Calculated properties

Q: What does r2SCAN+rVV10 give for Y₂Ti₂O₇(100) [Fd3̄m] with a TiTc(100) [Pm3̄m] overlayer (remark: this method failed a lab check: work of separation)?
A: The ideal work of separation (W_sep) is 1.97 J/m².

Q: What does r²SCAN give for the Nb₃Au₂/3C-SiC(100) interface?
A: The interfacial energy per unit area (γ_int) is 2.10 J/m².